Crystal  Symmetry  Case  Method  Nearest-neighbour distance of F in the bulk, charge state +1 [Å]  Löwdin partial charge of F in the bulk for the +1 charge state [e]
SiC  F-43m  interstitial F at the Si core of the 90° Shockley partial, Burgers vector 1/6⟨112⟩, line along ⟨110⟩, glide plane (111), core structure: glide set, with the double-period reconstruction, one defect per 12.3 Å of line  DFT (r2SCAN)  1.52  -0.26